Calculated properties

According to PBEsol, zirconium vanadium nitride (ZrV2N) in P4/nmm has a density of states within about 0.2 eV of the Fermi level of 0.807 states/eV per atom.

According to HSE06, PdIn3Zn4 in P4/mmm has a density of states within about 0.2 eV of the Fermi level of 0.246 states/eV per atom.

At the LDA level, In2Al2N3Sb in Pm (+3% biaxial strain in the (100) plane) shows a density of states within about 0.2 eV of the Fermi level of 0.148 states/eV per atom, an energy relative to the unstrained cell of 16.93 meV/atom and a mean in-plane stress, positive in tension of 5.404 GPa.

According to r2SCAN, barium ruthenium zinc oxide (Ba2RuZnO6) in Fm-3m (+2% uniaxial strain along [111], other dimensions held) (remark: not the ground state) has a density of states within about 0.2 eV of the Fermi level of 0.507 states/eV per atom, a spin polarisation near the Fermi level of 100 %, a largest spin moment on one atom of 1.199 μB, an energy relative to the unstrained cell of 3.959 meV/atom and a uniaxial stress, positive in tension of 4.715 GPa.

According to SG4, intermetallic Ag7Cu in Fm-3m (on the lattice of Pt7Cu) has a density of states within about 0.2 eV of the Fermi level of 0.271 states/eV per atom.

At the PBEsol level, intermetallic Ti5Pt in Cmmm shows a density of states within about 0.2 eV of the Fermi level of 1.279 states/eV per atom, a shear modulus (Hill average) of 39.33 GPa, a Young's modulus (Hill average) of 108.0 GPa, a Poisson's ratio (Hill average) of 0.374, a longitudinal speed of sound in a polycrystal of 5.082 km/s and a transverse speed of sound in a polycrystal of 2.283 km/s.

At the LDA level, diniobium nitride (Nb2N) in P63/mmc (on the lattice of Mo2N) shows a density of states within about 0.2 eV of the Fermi level of 0.456 states/eV per atom.

According to MS1, As2Te2Se in P21/m (remark: doubtful) has a density of states within about 0.2 eV of the Fermi level of 0.229 states/eV per atom.

According to HSE06, InB4N3P2 in Cm has a density of states within about 0.2 eV of the Fermi level of 0.102 states/eV per atom.

According to HSE06, titanium zinc germanide (TiZnGe) in P-6m2 (remark: doubtful: it relaxed to a cell whose proportions differ from the given one's by over 8%) has a density of states within about 0.2 eV of the Fermi level of 0.474 states/eV per atom, a mean Fermi velocity of 3.846 10⁵ m/s, an elastic constant C11 of 36.56 GPa, an elastic constant C12 of 205.3 GPa, an elastic constant C13 of 101.8 GPa and an elastic constant C33 of 180.9 GPa.

According to PBEsol, strontium iridium tin nitride (Sr2IrSnN2) in Pmmm has a density of states within about 0.2 eV of the Fermi level of 0.248 states/eV per atom, a shear modulus (Hill average) of 47.93 GPa, a Young's modulus (Hill average) of 121.5 GPa, a Drude plasma energy (mean over directions) of 4.280 eV, a resistivity times mean free path, ρλ (mean over directions) of 20.34 10⁻¹⁶ Ω m² and a Poisson's ratio (Hill average) of 0.268.

According to SCAN, NbSe4 in P4/mcc has a density of states within about 0.2 eV of the Fermi level of 0.247 states/eV per atom.